Relaxed structures from a DFT study of interstitial O near the interface of SiO2 on 4H-SiC(11-20)

They can include metastable forms and reference structures, such as a clean host or a free molecule. Learned potentials proposed many of the starting structures, and made any amorphous part.

A periodic cell (C80H4O58Si106, charge -1, net moment 1 μB), relaxed in HSE06:
248
Lattice="10.6618 0 0 0 10.0772 0 0.455 0.5969 26.1351" pbc="T T T"
C 8.097 2.09 0.549
Si 2.8 0.132 0.644
C 2.828 2.05 0.602
C 6.415 9.496 0.646
Si 8.116 0.189 0.742
Si 4.57 5.161 0.733
C 4.552 7.052 0.684
Si 6.344 7.596 0.684
Si 1.025 2.615 0.782
Si 6.328 2.706 0.786
C 0.937 4.513 0.797
C 6.337 4.575 0.839
Si 9.924 5.334 0.801
C 10.052 7.203 0.751
C 1.078 9.494 0.768
Si 1.176 7.651 0.904
Si 9.021 2.71 2.148
Si 5.451 0.127 2.182
Si 0.128 0.156 2.236
Si 3.697 2.646 2.196
C 7.276 7.089 2.24
Si 9.052 7.754 2.244
C 3.676 9.596 2.213
C 9.018 9.64 2.25
C 0.121 2.04 2.278
C 5.46 2.016 2.273
C 3.686 4.531 2.256
C 9.03 4.602 2.283
Si 1.914 5.144 2.302
Si 7.253 5.206 2.324
Si 3.722 7.692 2.265
C 1.986 7.014 2.388
C 2.793 2.044 3.75
C 8.134 2.074 3.73
C 6.36 9.601 3.74
Si 2.802 0.152 3.758
Si 8.13 0.181 3.771
Si 1.013 2.666 3.804
Si 6.352 2.667 3.791
C 1.02 4.547 3.832
C 6.352 4.557 3.826
Si 4.581 5.184 3.791
Si 9.915 5.199 3.816
C 4.617 7.083 3.787
C 9.921 7.1 3.792
Si 1.04 7.705 3.833
Si 6.384 7.716 3.777
C 1.03 9.595 3.773
Si 0.136 0.157 5.313
Si 5.467 0.156 5.292
C 0.129 2.048 5.332
C 5.464 2.048 5.321
Si 3.686 2.672 5.297
Si 9.018 2.682 5.297
C 3.691 4.562 5.325
C 9.022 4.57 5.338
Si 1.918 5.193 5.349
Si 7.247 5.197 5.344
C 7.26 7.093 5.318
Si 3.705 7.712 5.315
Si 9.03 7.723 5.323
C 3.693 9.601 5.297
C 9.018 9.614 5.306
C 1.928 7.088 5.355
Si 2.802 0.161 6.836
Si 8.132 0.166 6.843
C 2.796 2.055 6.834
C 8.127 2.059 6.837
C 4.592 7.093 6.845
Si 6.366 7.72 6.849
C 1.026 9.609 6.85
C 6.357 9.608 6.833
Si 1.02 2.68 6.866
Si 6.351 2.679 6.858
C 1.027 4.569 6.88
C 6.357 4.569 6.872
Si 4.583 5.199 6.86
Si 9.915 5.203 6.867
C 9.921 7.099 6.856
Si 1.035 7.72 6.874
C 5.46 2.06 8.39
C 10.789 2.064 8.402
Si 3.683 2.683 8.374
Si 9.015 2.687 8.383
C 3.694 4.572 8.393
C 9.025 4.575 8.392
Si 1.92 5.205 8.415
Si 7.25 5.205 8.402
C 1.927 7.101 8.4
C 7.258 7.099 8.381
Si 3.702 7.722 8.376
Si 9.032 7.726 8.389
C 3.691 9.61 8.367
C 9.02 9.615 8.375
Si 5.466 10.242 8.374
Si 10.795 10.247 8.387
C 2.787 2.061 9.894
C 8.12 2.065 9.913
Si 1.014 2.693 9.947
Si 6.345 2.688 9.935
C 6.362 4.577 9.936
Si 4.586 5.206 9.931
Si 9.92 5.209 9.925
C 4.6 7.098 9.894
C 9.931 7.103 9.916
Si 1.04 7.731 9.933
Si 6.374 7.726 9.916
C 1.02 9.624 9.92
C 6.354 9.616 9.907
Si 2.797 10.245 9.902
Si 8.13 10.246 9.911
C 1.032 4.581 9.955
Si 3.666 2.691 11.426
C 7.292 7.106 11.439
Si 3.713 7.719 11.422
C 3.687 9.61 11.425
C 9.021 9.619 11.433
Si 5.45 10.254 11.441
C 5.439 2.07 11.467
C 10.773 2.091 11.495
Si 9.002 2.695 11.453
C 3.688 4.572 11.46
C 9.039 4.583 11.45
Si 1.925 5.223 11.503
Si 7.261 5.211 11.473
C 1.936 7.115 11.457
Si 9.063 7.734 11.458
Si 10.79 10.267 11.462
C 2.729 2.056 12.896
C 4.662 7.045 12.886
Si 2.775 10.255 12.948
C 8.067 2.022 12.957
Si 1.011 2.747 13.048
Si 6.324 2.697 13.023
C 6.357 4.581 13.009
Si 4.586 5.17 13.008
Si 9.96 5.251 12.989
C 9.967 7.124 12.995
Si 6.401 7.74 12.956
Si 1.085 7.767 13.015
C 1.009 9.643 12.986
C 6.323 9.628 12.96
Si 8.095 10.212 12.964
C 1.082 4.647 13.098
C 8.875 4.537 14.281
Si 3.564 2.619 14.422
Si 8.952 2.703 14.403
Si 3.861 7.719 14.368
C 3.747 9.566 14.409
C 9.005 9.557 14.444
C 5.353 2.06 14.546
C 10.715 2.074 14.547
Si 7.236 5.321 14.52
C 7.279 7.175 14.514
C 2.086 7.271 14.526
Si 9.061 7.69 14.543
Si 5.466 10.242 14.538
Si 10.704 10.252 14.488
C 3.723 4.52 14.59
Si 2.005 5.385 14.663
H 8.51 9.938 15.345
H 2.872 2.112 15.62
O 4.751 7.315 15.704
O 3.097 9.622 15.698
O 5.485 2.701 15.84
O 9.803 6.972 15.823
O 6.206 9.495 15.801
O 0.597 9.564 15.843
O 8.479 2.363 15.944
O 0.356 2.535 15.898
O 6.381 5.039 15.879
Si 4.959 4.273 16.012
O 1.138 5.163 16.004
Si 6.286 7.85 15.966
Si 1.855 8.548 15.961
Si 9.718 2.959 16.843
Si 10.521 5.836 16.776
O 9.531 4.558 16.986
O 1.904 7.849 17.344
O 4.295 4.515 17.449
O 6.899 7.497 17.418
O 10.894 6.391 18.203
O 9.793 2.317 18.29
Si 1.359 7.474 18.913
Si 6.992 8.101 18.937
Si 4.398 4.169 19.025
O 8.353 8.975 19.021
O 5.567 8.834 19.131
O 0.405 8.794 19.242
O 4.037 2.619 19.255
O 3.023 7.753 19.375
O 5.938 4.372 19.462
O 3.466 10.247 19.652
Si 9.32 2.197 19.823
O 3.423 5.084 19.891
Si 4.107 8.794 19.863
Si 9.696 9.227 19.926
O 7.754 2.546 19.977
O 7.167 7.048 20.147
Si 3.251 1.619 20.235
O 9.65 0.714 20.282
O 1.694 2.023 20.289
O 1.224 6.547 20.333
Si 6.832 3.693 20.622
O 10.13 3.175 20.816
Si 2.348 5.641 20.982
O 7.719 4.835 21.318
Si 0.948 2.927 21.393
O 4.442 8.54 21.44
O 9.618 8.549 21.387
O 1.663 4.333 21.649
Si 7.204 6.332 21.588
O 3.736 1.697 21.778
O 5.872 3.128 21.77
O 3.128 6.363 22.213
O 5.724 6.361 22.234
Si 4.418 7.288 22.445
Si 4.989 2.143 22.661
O 8.181 6.958 22.717
Si 8.976 8.355 22.824
O 0.971 2.179 22.855
O 5.859 0.861 23.058
O 7.934 9.513 23.235
Si 7.158 0.627 23.975
O 8.051 1.984 23.974
O 4.513 2.876 24.018
O 4.448 7.865 23.959
O 10.137 8.289 23.966
O 10.034 3.719 24.09
Si 0.845 3.063 24.196
O 2.203 3.956 24.398
O 7.594 4.526 24.473
Si 8.634 3.262 24.772
Si 3.64 3.625 25.128
Si 3.968 8.325 25.404
Si 10.306 8.962 25.413
O 6.466 10.467 25.449
Si 7.774 5.763 25.53
O 7.451 7.382 25.498
O 3.87 9.961 25.515
O 4.318 5.05 25.558
O 0.975 9.929 25.559
O 9.156 10.091 25.566
O 0.743 2.412 25.684
O 9.381 5.623 25.705
O 2.479 7.72 25.73
H 6.006 2.875 25.755
H 1.916 5.504 26.06

A periodic cell (C80H4O58Si106, charge -2), relaxed in HSE06:
248
Lattice="10.6618 0 0 0 10.0772 0 0.455 0.5969 26.1351" pbc="T T T"
C 8.095 2.088 0.547
Si 2.798 0.128 0.643
C 2.825 2.047 0.598
C 6.413 9.494 0.646
Si 8.114 0.187 0.743
Si 4.567 5.159 0.732
C 4.55 7.049 0.683
Si 6.341 7.594 0.685
Si 1.021 2.611 0.774
Si 6.326 2.704 0.786
C 0.934 4.509 0.792
C 6.335 4.574 0.837
Si 9.922 5.332 0.799
C 10.05 7.201 0.751
C 1.076 9.492 0.767
Si 1.174 7.649 0.905
Si 9.018 2.708 2.149
Si 5.449 0.125 2.183
Si 0.126 0.153 2.236
Si 3.693 2.644 2.195
C 7.274 7.087 2.238
Si 9.049 7.752 2.246
C 3.674 9.594 2.211
C 9.016 9.638 2.249
C 0.119 2.037 2.272
C 5.457 2.014 2.27
C 3.683 4.529 2.252
C 9.027 4.601 2.279
Si 1.911 5.141 2.3
Si 7.25 5.204 2.324
Si 3.72 7.69 2.266
C 1.984 7.011 2.386
C 2.791 2.042 3.746
C 8.131 2.072 3.727
C 6.358 9.598 3.738
Si 2.8 0.15 3.759
Si 8.128 0.179 3.774
Si 1.01 2.663 3.803
Si 6.349 2.665 3.792
C 1.017 4.545 3.827
C 6.349 4.555 3.823
Si 4.578 5.182 3.792
Si 9.912 5.197 3.815
C 4.615 7.081 3.785
C 9.918 7.098 3.791
Si 1.038 7.703 3.835
Si 6.382 7.714 3.779
C 1.028 9.593 3.771
Si 0.134 0.156 5.316
Si 5.465 0.154 5.295
C 0.126 2.046 5.328
C 5.461 2.047 5.318
Si 3.683 2.67 5.298
Si 9.016 2.681 5.299
C 3.688 4.561 5.321
C 9.02 4.568 5.332
Si 1.915 5.191 5.35
Si 7.245 5.195 5.346
C 7.258 7.091 5.316
Si 3.703 7.711 5.318
Si 9.028 7.721 5.326
C 3.69 9.6 5.294
C 9.015 9.612 5.304
C 1.926 7.086 5.353
Si 2.8 0.159 6.839
Si 8.13 0.164 6.847
C 2.794 2.054 6.83
C 8.125 2.058 6.833
C 4.59 7.091 6.842
C 1.023 9.608 6.847
C 6.355 9.606 6.83
Si 1.017 2.679 6.869
Si 6.348 2.678 6.861
C 1.025 4.567 6.875
C 6.354 4.567 6.868
Si 4.581 5.197 6.863
Si 9.912 5.201 6.867
C 9.919 7.098 6.853
Si 1.033 7.719 6.878
Si 6.364 7.718 6.854
C 5.457 2.058 8.387
C 10.787 2.063 8.398
Si 3.681 2.682 8.377
Si 9.011 2.688 8.388
C 3.691 4.571 8.388
C 9.023 4.575 8.38
Si 1.917 5.204 8.419
Si 7.248 5.202 8.406
C 1.925 7.1 8.398
C 7.256 7.097 8.379
Si 3.7 7.72 8.381
Si 9.031 7.724 8.397
C 3.689 9.609 8.364
C 9.018 9.614 8.373
Si 5.464 10.24 8.379
Si 10.793 10.247 8.393
C 2.783 2.06 9.89
C 8.118 2.063 9.91
Si 6.344 2.687 9.94
C 1.028 4.581 9.947
C 6.359 4.575 9.932
Si 4.584 5.203 9.936
Si 9.914 5.206 9.928
C 4.598 7.097 9.892
C 9.929 7.102 9.915
Si 1.035 7.731 9.939
Si 6.375 7.722 9.924
C 1.018 9.624 9.918
C 6.353 9.613 9.904
Si 2.794 10.245 9.905
Si 8.129 10.246 9.919
Si 1.009 2.695 9.952
Si 3.665 2.692 11.428
C 9.044 4.587 11.432
C 7.29 7.101 11.438
Si 3.709 7.717 11.427
C 3.685 9.609 11.419
C 9.02 9.617 11.434
Si 5.45 10.253 11.445
C 5.437 2.068 11.463
C 10.771 2.092 11.492
Si 8.997 2.705 11.463
C 3.679 4.573 11.453
Si 1.914 5.222 11.508
Si 7.266 5.2 11.485
C 1.933 7.116 11.458
Si 9.063 7.728 11.473
Si 10.785 10.27 11.468
C 2.727 2.056 12.891
C 4.659 7.043 12.883
Si 2.771 10.256 12.945
C 8.072 2.025 12.963
Si 6.332 2.702 13.024
C 6.343 4.579 13.008
Si 4.587 5.165 13.006
Si 9.918 5.226 13.039
C 9.964 7.119 13.003
Si 6.405 7.732 12.963
Si 1.072 7.765 13.021
C 1.005 9.645 12.987
C 6.325 9.623 12.957
Si 8.098 10.223 12.973
Si 1.006 2.756 13.055
C 1.075 4.65 13.09
Si 3.562 2.62 14.419
Si 8.954 2.8 14.396
C 8.943 4.584 14.373
Si 3.856 7.715 14.367
C 3.75 9.564 14.396
C 9.003 9.553 14.448
C 5.35 2.056 14.541
C 10.708 2.087 14.544
Si 7.312 5.284 14.51
C 7.283 7.162 14.51
C 2.079 7.275 14.534
Si 5.47 10.238 14.533
Si 10.691 10.271 14.489
C 3.716 4.521 14.586
Si 9.064 7.678 14.56
Si 1.988 5.381 14.658
H 8.511 9.95 15.343
H 2.864 2.113 15.612
O 4.746 7.311 15.703
O 3.1 9.639 15.682
O 5.475 2.699 15.837
O 6.201 9.482 15.797
O 0.599 9.585 15.842
O 8.47 2.38 15.932
O 0.351 2.542 15.898
O 6.39 5.04 15.858
O 9.803 7.022 15.88
Si 6.289 7.832 15.949
Si 4.974 4.282 15.991
O 1.132 5.167 16.007
Si 1.856 8.571 15.958
Si 9.705 2.966 16.836
Si 10.504 5.824 16.776
O 9.588 4.539 17.18
O 4.312 4.517 17.44
O 6.886 7.497 17.421
O 1.957 7.941 17.373
O 10.947 6.432 18.174
O 9.758 2.219 18.253
Si 1.376 7.498 18.901
Si 7.001 8.104 18.929
Si 4.398 4.166 19.008
O 8.369 8.967 19.021
O 5.586 8.855 19.149
O 4.06 2.609 19.246
O 0.428 8.82 19.267
O 3.053 7.731 19.404
O 5.927 4.387 19.48
O 3.463 10.239 19.667
Si 9.312 2.179 19.79
O 3.4 5.057 19.878
Si 4.124 8.793 19.87
Si 9.705 9.231 19.931
O 7.749 2.545 19.969
O 7.166 7.055 20.149
Si 3.261 1.622 20.226
O 9.632 0.712 20.319
O 1.707 2.037 20.277
O 1.221 6.57 20.334
Si 6.838 3.695 20.617
O 10.13 3.177 20.765
Si 2.34 5.649 20.964
O 7.727 4.836 21.316
Si 0.938 2.94 21.365
O 9.621 8.537 21.389
O 4.46 8.544 21.452
O 1.639 4.35 21.644
Si 7.207 6.331 21.583
O 3.742 1.708 21.773
O 5.893 3.128 21.782
O 3.136 6.354 22.2
O 5.73 6.354 22.239
Si 4.422 7.281 22.44
Si 4.996 2.146 22.657
O 8.179 6.954 22.722
O 0.958 2.192 22.833
Si 8.976 8.35 22.822
O 5.858 0.858 23.059
O 7.935 9.509 23.238
Si 7.157 0.624 23.974
O 8.051 1.98 23.976
O 4.516 2.874 24.017
O 4.443 7.852 23.96
O 10.135 8.285 23.969
O 10.031 3.722 24.089
Si 0.844 3.066 24.18
O 2.204 3.954 24.389
O 7.592 4.523 24.473
Si 8.633 3.259 24.772
Si 3.638 3.623 25.124
Si 3.966 8.32 25.402
Si 10.304 8.959 25.414
O 6.465 10.465 25.448
Si 7.771 5.762 25.528
O 7.447 7.381 25.497
O 3.866 9.956 25.512
O 4.316 5.048 25.556
O 0.972 9.926 25.558
O 9.154 10.089 25.567
O 0.746 2.412 25.669
O 9.379 5.625 25.702
O 2.475 7.718 25.73
H 6.006 2.875 25.753
H 1.913 5.5 26.054

A periodic cell (C80H4O58Si106, charge +1, net moment 1 μB), relaxed in HSE06:
248
Lattice="10.6618 0 0 0 10.0772 0 0.455 0.5969 26.1351" pbc="T T T"
C 8.104 2.114 0.541
Si 2.811 0.158 0.639
C 2.84 2.082 0.589
Si 8.122 0.212 0.746
Si 4.582 5.189 0.74
C 4.561 7.076 0.681
C 10.052 7.229 0.722
Si 6.354 7.616 0.674
C 6.419 9.521 0.661
Si 1.038 2.645 0.787
Si 6.333 2.726 0.785
C 0.947 4.539 0.806
C 6.347 4.593 0.846
Si 9.934 5.357 0.801
C 1.088 9.521 0.765
Si 1.178 7.675 0.898
Si 9.029 2.733 2.147
Si 5.458 0.144 2.194
Si 0.136 0.177 2.236
Si 3.706 2.669 2.193
C 7.281 7.11 2.234
Si 9.056 7.775 2.233
C 3.682 9.619 2.212
C 9.027 9.661 2.249
C 5.468 2.034 2.271
C 0.128 2.061 2.275
C 3.694 4.553 2.257
C 9.038 4.626 2.287
Si 1.921 5.167 2.309
Si 7.261 5.227 2.329
Si 3.727 7.716 2.265
C 1.989 7.038 2.384
C 2.8 2.063 3.747
C 8.142 2.092 3.73
C 6.367 9.618 3.748
Si 2.807 0.171 3.757
Si 8.136 0.198 3.771
Si 1.02 2.685 3.804
Si 6.359 2.685 3.79
C 1.026 4.566 3.839
C 6.358 4.575 3.831
Si 4.587 5.203 3.794
Si 9.921 5.218 3.821
C 4.621 7.102 3.788
C 9.925 7.119 3.787
Si 1.044 7.725 3.832
Si 6.389 7.735 3.775
C 1.036 9.614 3.775
Si 0.141 0.173 5.312
Si 5.471 0.171 5.293
C 0.134 2.063 5.335
C 5.469 2.064 5.322
Si 3.692 2.688 5.294
Si 9.024 2.699 5.296
C 3.695 4.578 5.331
Si 7.252 5.213 5.348
C 7.263 7.108 5.32
Si 3.708 7.729 5.314
Si 9.033 7.738 5.317
C 3.697 9.617 5.3
C 9.023 9.629 5.309
C 9.028 4.586 5.351
Si 1.922 5.209 5.353
C 1.931 7.103 5.359
Si 2.804 0.174 6.834
Si 8.134 0.178 6.838
C 2.8 2.068 6.836
C 8.131 2.073 6.841
C 4.594 7.106 6.849
Si 6.367 7.733 6.845
C 6.359 9.621 6.837
Si 1.024 2.692 6.864
Si 6.355 2.693 6.854
C 1.03 4.58 6.892
C 6.361 4.582 6.882
Si 4.587 5.212 6.861
Si 9.919 5.216 6.879
C 9.923 7.111 6.859
Si 1.036 7.733 6.873
C 1.028 9.621 6.855
C 5.462 2.071 8.392
C 10.791 2.073 8.407
Si 3.685 2.693 8.37
Si 9.018 2.697 8.38
C 3.696 4.581 8.403
C 9.028 4.585 8.426
Si 1.921 5.215 8.42
Si 7.252 5.216 8.407
C 1.927 7.11 8.409
C 7.258 7.109 8.386
Si 3.702 7.732 8.373
Si 9.032 7.734 8.383
C 3.691 9.62 8.375
C 9.022 9.624 8.378
Si 5.465 10.253 8.369
Si 10.796 10.256 8.384
C 2.785 2.067 9.899
C 8.121 2.075 9.918
Si 1.015 2.698 9.942
Si 6.345 2.697 9.925
Si 4.587 5.214 9.931
C 4.597 7.106 9.901
C 9.93 7.107 9.922
Si 1.038 7.738 9.932
Si 6.371 7.736 9.908
C 1.018 9.629 9.928
C 6.352 9.625 9.91
Si 2.794 10.252 9.902
Si 8.128 10.254 9.901
C 1.032 4.585 9.976
C 6.367 4.585 9.953
Si 9.923 5.217 9.958
Si 3.662 2.693 11.419
Si 9.005 2.699 11.443
C 7.287 7.112 11.442
Si 3.709 7.725 11.418
Si 9.056 7.735 11.441
C 3.68 9.615 11.442
C 9.017 9.622 11.434
Si 5.442 10.26 11.43
C 5.433 2.077 11.461
C 10.771 2.094 11.504
C 3.692 4.574 11.473
C 9.039 4.587 11.539
Si 1.928 5.227 11.507
Si 7.26 5.221 11.481
C 1.933 7.116 11.472
Si 10.786 10.268 11.457
C 8.048 2.031 12.934
C 2.727 2.054 12.903
C 4.655 7.049 12.891
Si 6.388 7.75 12.941
Si 8.079 10.221 12.937
Si 1.016 2.74 13.041
Si 6.306 2.701 13
C 6.375 4.586 13.034
Si 4.595 5.175 13.004
C 9.956 7.12 12.996
Si 1.08 7.765 13.014
C 1.002 9.637 12.996
C 6.31 9.634 12.959
Si 2.767 10.253 12.961
C 1.086 4.643 13.131
Si 9.97 5.248 13.066
Si 3.569 2.615 14.416
Si 8.923 2.624 14.371
Si 3.86 7.723 14.367
C 3.729 9.565 14.444
C 8.991 9.599 14.429
C 5.358 2.065 14.525
C 10.71 2.057 14.54
Si 7.203 5.33 14.54
C 7.272 7.185 14.514
C 2.081 7.261 14.547
Si 9.022 7.759 14.465
Si 10.71 10.236 14.487
Si 5.453 10.254 14.526
C 3.739 4.516 14.591
C 8.925 4.526 14.579
Si 2.047 5.373 14.645
H 8.483 9.946 15.335
H 2.902 2.112 15.633
O 4.744 7.32 15.705
O 5.55 2.718 15.801
O 9.842 7.129 15.763
O 6.202 9.522 15.79
O 3.108 9.572 15.766
O 8.463 2.256 15.936
O 0.361 2.503 15.919
O 6.372 5.078 15.917
Si 6.266 7.883 15.948
O 0.602 9.552 15.859
Si 4.971 4.263 16
O 1.171 5.185 16.024
Si 1.85 8.521 15.972
O 9.396 4.614 16.088
Si 10.471 5.879 16.522
Si 9.678 2.99 16.704
O 4.285 4.433 17.435
O 6.846 7.581 17.421
O 1.793 7.776 17.395
O 10.55 6.173 18.095
O 9.688 3.16 18.261
Si 0.949 7.292 18.691
Si 7.017 8.242 18.892
Si 4.543 3.968 18.955
O 4 7.57 19.043
O 8.375 9.079 18.959
O 4.17 2.406 19.131
O 5.788 9.262 19.181
O 6.095 4.188 19.307
O 10.885 8.566 19.298
O 9.947 0.925 19.474
Si 9.407 2.408 19.697
O 3.306 10.11 19.708
Si 9.674 9.464 19.823
O 1.8 6.632 19.87
Si 4.376 8.927 19.894
O 3.653 4.818 19.966
O 7.08 7.12 20.032
O 7.856 2.476 20.091
Si 3.289 1.571 20.19
O 1.795 2.168 20.238
Si 6.908 3.682 20.611
O 10.191 3.172 20.852
Si 2.592 5.617 20.85
O 7.762 4.914 21.192
Si 1.041 3.037 21.371
O 9.56 9.306 21.416
O 1.592 4.545 21.502
Si 7.307 6.43 21.476
O 4.558 8.626 21.459
O 3.819 1.694 21.702
O 5.898 3.211 21.753
O 3.293 6.422 22.049
O 5.918 6.505 22.294
O 8.479 7.132 22.33
Si 4.552 7.352 22.453
Si 5.011 2.21 22.644
O 1.118 2.316 22.822
Si 9.012 8.592 22.757
O 5.865 0.936 23.068
O 7.805 9.467 23.334
O 10.175 8.441 23.882
Si 7.132 0.677 24.021
O 8.069 2.002 23.965
O 4.474 2.956 23.958
O 10.043 3.722 24.045
O 4.44 7.885 23.957
Si 0.877 3.14 24.198
O 2.21 4.064 24.398
O 7.616 4.558 24.455
Si 8.651 3.284 24.77
Si 3.644 3.682 25.126
Si 3.97 8.349 25.415
Si 10.318 9.012 25.39
Si 7.786 5.772 25.545
O 7.463 7.389 25.485
O 3.876 9.982 25.506
O 6.446 10.549 25.489
O 4.342 5.093 25.551
O 0.981 9.976 25.556
O 9.151 10.122 25.558
O 0.77 2.461 25.664
H 6.005 2.923 25.746
O 9.397 5.62 25.704
O 2.48 7.745 25.721
H 1.929 5.537 26.074

A periodic cell (C80H4O58Si106, charge +1, net moment 1 μB), relaxed in HSE06:
248
Lattice="10.6618 0 0 0 10.0772 0 0.455 0.5969 26.1351" pbc="T T T"
C 8.116 2.13 0.543
Si 2.868 0.208 0.626
C 2.861 2.111 0.58
Si 1.05 2.646 0.734
Si 4.599 5.204 0.741
C 4.575 7.092 0.703
C 10.055 7.239 0.726
Si 6.367 7.629 0.678
C 6.446 9.532 0.653
C 1.092 9.601 0.716
Si 8.136 0.239 0.752
Si 6.343 2.741 0.773
C 0.949 4.551 0.801
C 6.359 4.608 0.844
Si 9.93 5.343 0.807
Si 1.172 7.591 0.884
Si 9.032 2.73 2.14
Si 5.479 0.157 2.191
C 0.147 2.05 2.24
Si 3.717 2.684 2.189
C 7.289 7.113 2.238
C 3.694 9.634 2.205
Si 0.117 0.166 2.279
C 5.479 2.046 2.263
C 3.701 4.571 2.256
C 9.046 4.623 2.289
Si 1.929 5.164 2.303
Si 7.266 5.229 2.329
Si 3.749 7.733 2.269
Si 9.05 7.778 2.252
C 9.027 9.659 2.258
C 1.998 7.067 2.381
C 2.811 2.069 3.74
C 8.151 2.093 3.724
C 6.372 9.621 3.747
Si 2.821 0.181 3.757
Si 8.137 0.202 3.784
Si 1.033 2.682 3.791
Si 6.366 2.689 3.787
C 1.033 4.57 3.828
C 6.364 4.579 3.828
Si 4.594 5.209 3.798
Si 9.926 5.216 3.825
C 4.625 7.109 3.791
C 9.933 7.118 3.785
Si 1.046 7.728 3.845
Si 6.394 7.737 3.781
C 1.047 9.614 3.776
Si 0.145 0.175 5.321
Si 5.476 0.172 5.296
C 0.142 2.064 5.319
C 5.476 2.064 5.314
Si 3.699 2.689 5.295
Si 9.03 2.698 5.295
C 3.701 4.578 5.327
C 9.033 4.584 5.346
Si 7.256 5.211 5.35
C 7.269 7.106 5.318
Si 3.714 7.729 5.321
Si 9.036 7.736 5.324
C 3.701 9.618 5.296
C 9.029 9.627 5.308
Si 1.929 5.205 5.355
C 1.937 7.1 5.355
Si 2.809 0.171 6.838
Si 8.137 0.174 6.842
C 2.805 2.064 6.829
C 8.136 2.068 6.831
C 4.598 7.102 6.849
Si 6.371 7.729 6.849
C 6.363 9.617 6.832
Si 1.03 2.688 6.862
Si 6.359 2.689 6.852
C 1.034 4.576 6.885
C 6.365 4.578 6.875
Si 4.591 5.208 6.865
Si 9.923 5.21 6.88
C 9.928 7.105 6.853
Si 1.041 7.727 6.877
C 1.033 9.616 6.85
C 5.465 2.062 8.381
C 10.795 2.064 8.396
Si 3.688 2.685 8.37
Si 9.021 2.689 8.377
C 3.699 4.573 8.398
C 9.031 4.577 8.416
Si 1.925 5.207 8.421
Si 7.255 5.208 8.407
C 1.93 7.101 8.405
C 7.262 7.101 8.38
Si 3.705 7.724 8.379
Si 9.035 7.726 8.383
C 3.693 9.613 8.372
C 9.025 9.615 8.372
Si 5.468 10.245 8.37
Si 10.799 10.248 8.387
C 2.787 2.055 9.891
C 8.123 2.063 9.904
Si 1.018 2.686 9.94
Si 6.346 2.685 9.92
C 6.368 4.573 9.943
Si 4.589 5.203 9.934
C 4.598 7.095 9.901
C 9.933 7.095 9.909
Si 1.04 7.725 9.936
Si 6.372 7.724 9.91
C 1.02 9.617 9.923
C 6.353 9.614 9.902
Si 2.795 10.24 9.908
Si 8.129 10.242 9.899
C 1.034 4.574 9.968
Si 9.925 5.205 9.955
C 5.433 2.061 11.444
Si 3.662 2.678 11.419
Si 9.007 2.684 11.434
C 7.286 7.098 11.435
Si 3.709 7.71 11.427
Si 9.057 7.72 11.432
C 3.679 9.599 11.443
C 9.017 9.606 11.423
Si 5.441 10.244 11.429
C 10.773 2.077 11.493
C 3.692 4.559 11.466
C 9.04 4.571 11.523
Si 1.929 5.212 11.508
Si 7.26 5.207 11.477
C 1.935 7.101 11.47
Si 10.787 10.251 11.458
C 2.729 2.033 12.896
C 8.047 2.011 12.911
C 4.651 7.033 12.897
Si 6.384 7.731 12.942
Si 8.074 10.203 12.929
Si 1.018 2.722 13.037
Si 6.306 2.682 12.985
C 6.372 4.568 13.018
Si 4.593 5.157 13.006
C 9.958 7.101 12.97
Si 1.084 7.742 13.023
C 1.001 9.615 12.99
C 6.304 9.614 12.951
Si 2.765 10.231 12.974
C 1.088 4.624 13.121
Si 9.97 5.228 13.056
Si 3.574 2.594 14.412
Si 8.921 2.6 14.351
Si 3.861 7.701 14.392
Si 9.019 7.741 14.436
C 8.99 9.58 14.413
C 5.363 2.04 14.5
C 10.71 2.033 14.526
Si 7.205 5.311 14.525
C 7.273 7.167 14.502
C 3.718 9.541 14.465
Si 5.447 10.231 14.526
Si 10.71 10.211 14.487
C 3.744 4.491 14.586
C 8.921 4.499 14.551
C 2.082 7.234 14.56
Si 2.049 5.347 14.651
H 8.48 9.917 15.321
H 2.912 2.079 15.626
O 9.863 7.099 15.692
O 4.767 7.305 15.717
O 5.58 2.69 15.765
O 3.103 9.524 15.79
O 6.216 9.51 15.775
O 8.457 2.227 15.907
O 0.352 2.477 15.902
O 6.382 5.057 15.902
O 0.601 9.527 15.853
Si 4.99 4.225 15.997
O 9.381 4.58 16.035
O 1.155 5.145 16.009
Si 6.292 7.873 15.963
Si 1.832 8.479 16.02
Si 10.445 5.845 16.479
Si 9.667 2.962 16.689
O 4.305 4.353 17.416
O 6.937 7.606 17.411
O 1.725 7.731 17.441
O 10.409 6.143 18.027
O 9.672 3.156 18.232
Si 0.757 7.271 18.7
Si 6.902 8.271 18.91
Si 4.539 3.942 18.967
O 10.591 8.578 19.085
O 5.487 8.998 19.076
O 8.1 9.338 19.093
O 4.224 2.36 19.159
O 6.106 4.163 19.309
O 9.969 0.981 19.547
Si 9.481 2.491 19.731
O 3.552 7.315 19.763
Si 9.537 9.538 19.799
O 3.228 10.044 19.783
O 3.633 4.863 19.859
O 1.315 6.535 19.975
O 7.154 7.15 20.034
Si 4.184 8.741 20.022
Si 3.29 1.525 20.186
O 1.845 2.23 20.203
O 7.936 2.526 20.166
Si 6.925 3.701 20.618
Si 2.724 5.976 20.657
O 10.315 3.357 20.766
O 7.764 4.936 21.212
Si 1.192 3.26 21.279
O 9.568 9.291 21.398
O 1.842 4.683 21.46
Si 7.318 6.453 21.478
O 4.691 8.749 21.578
O 3.82 1.669 21.71
O 5.916 3.221 21.766
O 3.297 6.523 22.124
O 5.939 6.524 22.303
O 8.48 7.133 22.382
Si 4.587 7.406 22.468
Si 5.006 2.217 22.615
O 1.16 2.47 22.74
Si 9.027 8.597 22.735
O 5.877 0.962 23.08
O 7.86 9.489 23.379
O 10.203 8.457 23.884
Si 7.144 0.699 24.003
O 8.104 2.009 23.975
O 4.473 2.953 23.956
O 4.545 7.883 24.018
Si 0.908 3.214 24.129
O 10.058 3.778 24.071
O 2.221 4.143 24.436
O 7.622 4.566 24.464
Si 8.671 3.303 24.754
Si 3.664 3.72 25.092
Si 4.017 8.363 25.419
Si 10.289 8.982 25.388
Si 7.787 5.79 25.533
O 7.48 7.413 25.494
O 3.887 9.996 25.513
O 6.474 10.569 25.49
O 0.821 2.461 25.591
O 4.367 5.116 25.555
O 1.048 9.937 25.609
O 9.247 10.182 25.586
H 6.018 2.937 25.734
O 9.4 5.664 25.704
O 2.499 7.776 25.715
H 1.921 5.539 26.057
